* MgGeP2 (I-42d): derived from HSE06, and from the study of doping limits (r2SCAN, against HSE06's band edges) width of the Fermi-level window between the doping limits 1.54 eV